According to HSE06, a selenium monovacancy ($\mathrm{V_{Se}}$) in monoclinic Sr$_{6}$SeS$_{5}$ (C2/m, No. 12) (remark: further charges may be stable) has a transition level above valence band (+2/+1) of 1.65 eV, a transition level below conduction band (+2/+1) of 1.71 eV, a transition level above valence band (+1/0) of 2.81 eV and a transition level below conduction band (+1/0) of 0.54 eV. According to HSE06, the hafnium self-interstitial ($\mathrm{Hf_{i}}$) in orthorhombic Er$_{2}$HfS$_{5}$ (Pnma, No. 62) (remark: further charges may be stable; 4f levels left out) has a transition level above valence band (+4/+3) of 0.93 eV, a transition level below conduction band (+4/+3) of 1.14 eV, a transition level above valence band (+3/+2) of 1.16 eV, a transition level below conduction band (+3/+2) of 0.92 eV, a transition level above valence band (+2/+1) of 1.59 eV and a transition level below conduction band (+2/+1) of 0.49 eV.